formula & symmetry & system & theory & remark & result \\
\hline
wurtzite GaN & P6$_{3}$mc & fluorine substituting for nitrogen ($\mathrm{F_{N}}$), charge +1, spin 1/2, about Cs symmetry, nucleus: Ga with 4 N at 1.94 to 1.95 Å, 3.13 Å from the atom with the most spin, mean of 2 alike & DD-PBE0 on HSE06 geometries & this charge is never the stable one & ⁶⁹Ga quadrupolar coupling constant C$_{Q}$ -3.32 MHz; spin density integrated over the atom's Voronoi cell 0.009 electrons \\
otherwise H-covered Si(001)-2×1 & - & band of the Ge-H stretch of GeH2 bonded to two Si (the lower in wavenumber of 2 such; one mode per cell) at the reacting site before the step Cl* + H* → HCl(g) (with one atom from each of two neighbouring top atoms that aren't dimerised (SiH-Cl and GeH-H); each site atom also has an outer H), 2.4 nm² cell & DFT (PBEsol) & not checked against measurements & surface-normal component of the infrared intensity per cell 5.3 km/mol \\
adsorbate-free Ir (111) facet & - & surface Ir atom (bonded to 9 Ir, and to C and Mo of the adsorbate; 0.2 Å above the adsorbate-free surface's top heavy atom) beside reacted Mo(CO)6 (split into C4MoO4 (on Ir) and 2 × CO (on Ir)), at a coverage of 0.98/nm² & RPBE ΔSCF on r²SCAN+rVV10 geometries & its lab check passed, but had no case like this; other products may be lower & Ir 4f7/2 BE (vs. E$_{F}$, one-point calibration to experiment) 60.64 eV; Ir 4f7/2 BE shift from the substrate signal -0.16 eV \\
gas-phase reaction Al(CH3)3 + Si(OH)(OSiH3)3 → Al(OSi(OSiH3)3)(CH3)2 + CH4 & - & second reactant: a molecular model of a lone silanol; surface modeled: silica & transition-state theory with Eckart tunneling on PW6B95-D3(BJ)//ωB97X-D3(BJ) & not checked against measurements; overstated, as the saddle lies below the reactants & log10 k at 100 °C (high-pressure limit, k in cm³ molecule⁻¹ s⁻¹) -12.2; log10 k at 200 °C (high-pressure limit, k in cm³ molecule⁻¹ s⁻¹) -13.0; log10 k at 300 °C (high-pressure limit, k in cm³ molecule⁻¹ s⁻¹) -13.5; log10 k at 400 °C (high-pressure limit, k in cm³ molecule⁻¹ s⁻¹) -13.9 \\
a-InGaZnO$_{4}$ (cooling rate 3 K/ps) & - & O atom (bonded to 2 In, 1 Ga and 1 Zn; 3.11 Å from the defect) at interstitial H (charge -1; as H on metal; nearest metals Zn at 1.8 Å, In at 1.9 Å, Zn at 2.5 Å, In at 3.4 Å and Zn at 3.5 Å) & r2SCAN meta-GGA & not checked against measurements; a learned potential made the glass; usually not the lowest form at this charge; includes a lasting rearrangement of the glass; without the cell's charged background, about 0.2 eV higher per unit of positive charge; with the core hole its sign may differ & initial-state ΔBE(O 1s) vs. the O mean in the defect-free film 0.94 eV; initial-state contribution to the O 1s binding energy shift, referenced to the same atom with no defect present 0.31 eV \\
the gas-phase reaction Ru(CO)4 → Ru(CO)3 + CO & - & - & PBE0-D3(BJ) & not checked against measurements & ΔH$_{rxn}$ at 298 K 178.1 kJ mol⁻¹; reaction entropy at 298 K and 1 bar 154 J/(mol K) \\
*SiCl$_{3}$F → *SiCl$_{2}$F + *Cl on t-WSi$_{2}$(112) (tetragonal phase, Si-terminated) & - & - & optB88-vdW//rev-vdW-DF2 & not checked against measurements & reaction energy at infinite separation of the adsorbed species -1.39 eV \\
Ru(0001) surface with a 1/4 ML p(2×2) oxygen adlayer in hcp hollow sites & - & N atom (in N2; bonded to N) of reacted N2O (split into N2 (on Ru) and O (on Ru)), at a coverage of 0.99/nm² & r²SCAN ΔSCF on r²SCAN+rVV10 geometries & other products may be lower & N 1s BE (vs. E$_{F}$, one-point calibration to experiment) 398.86 eV \\
amorphous In-Ga-Zn oxide (In:Ga:Zn = 4:2:3) & - & O atom (bonded to 2 In and 2 Zn; 3.34 Å from the defect) at interstitial H (charge +1; as a hydroxyl; nearest metals Zn at 2.3 Å, Zn at 2.4 Å, Zn at 2.4 Å, In at 2.5 Å and Ga at 3.0 Å) & HSE06 on r²SCAN geometries & such values missed their lab check; a learned potential made the glass; the sign means little, as η is near 1 & NQCC C_Q for ¹⁷O -2.77 MHz \\
single Cu adatom on 2 ML pseudomorphic Zn/Cu(111) & - & - & RPBE & the same calculation in r2SCAN+rVV10 missed its lab check on metal adatoms; the adatom is metastable, as it's lower once it enters or rearranges the surface; the added element's arrangement is assumed & adsorption energy relative to the free atom (negative = bound) -1.690 eV \\
Ta2AlC & P63/mmc & Co migration by the vacancy mechanism, on Al's site, paired with a vacancy of Al & RPBE on r²SCAN geometries & not checked against measurements; a lower path may be missing; activation energies built on it missed their lab check & barrier to migration parallel to the (001) plane 0.71 eV; E$_{saddle}$,max (solute hops) − E$_{min}$ (solute–vacancy pair) 0.71 eV \\
isolated system of one neutral sulfur atom and one neutral ruthenium atom & - & lowest-energy electronic solution found, vs. two non-interacting atoms & scalar-relativistic Hartree-Fock & not checked against measurements & E$_{int}$ at R = 0.25 Å 7646.4 eV; E$_{int}$ at R = 0.3 Å 5047.2 eV; E$_{int}$ at R = 0.35 Å 3520.4 eV; E$_{int}$ at R = 0.4 Å 2474.5 eV; E$_{int}$ at R = 0.45 Å 1764.3 eV; E$_{int}$ at R = 0.5 Å 1294.0 eV \\
reaction Al(Me-amd)(CH3)* → Al(CH3)* + Me-amd* on Ni(111) & - & Me-amd: N,N'-dimethylacetamidinate & optB88-vdW//rev-vdW-DF2 & this method puts whole depositions too far uphill & reaction energy at infinite separation of the adsorbed species 0.26 eV \\
AlB2-type TiB$_{2}$ & - & geometry optimized at the r²SCAN level & LAK & - & ρ₀λ product along a (constant mean free path approximation) 20.2 ×10⁻¹⁶ Ω m²; ρλ along the c axis at constant λ 26.2 ×10⁻¹⁶ Ω m²; resistivity × mean free path (constant MFP, based on direction-averaged conductivity) 21.8 ×10⁻¹⁶ Ω m² \\
zinc-blende InP & - & boron in an interstitial position ($\mathrm{B_{i}}$) & HSE06 hybrid DFT & a lower state may be missing; this method missed its lab check & trap level E$_{t}$ − E$_{v}$ (3+/+) 0.37 eV; trap depth E$_{c}$ − E$_{t}$ (3+/+) 1.04 eV; trap level E$_{t}$ − E$_{v}$ (+/0) 1.38 eV; trap depth E$_{c}$ − E$_{t}$ (+/0) 0.04 eV \\
the aqueous cleavage of the Si-Si bond of Si(AsH2)(SiH3)(OH)-SiH3 (a cluster model of silicon with arsenic) by water & - & 3 further explicit waters, in pure water, direct path with no adduct & ωB97M-V/C-PCM//B3LYP-D4 & this method missed its lab check & relative Gibbs energy of the pre-reactive complex (25 °C, separated reactants as zero) 15.9 kJ mol⁻¹; Gibbs free energy of TS1 (Si–O formation, Si–Si cleavage and H transfer) relative to the separated reactants at 25 °C 119.9 kJ mol⁻¹; intermediate free energy referenced to the free reactants (bond broken, entering group bonded to the centre, 25 °C) 106.9 kJ mol⁻¹; product-complex free energy at 25 °C, referenced to the free reactants -78.0 kJ mol⁻¹ \\